Calculated properties

We ran r2SCAN+rVV10 on a free-standing (011) film of 8 cation layers cut from monoclinic (P21/c) HfO2 (2×1 cell, bare) (remark: not checked against measurements) and found that its surface stress along the cell's 10.17 Å edge (positive if tensile) is -1.66 N/m, its surface stress perpendicular to the cell's 10.17 Å edge (positive if tensile) is 2.11 N/m and its magnitude of the shear surface stress along the cell's 10.17 Å edge is 0.31 N/m.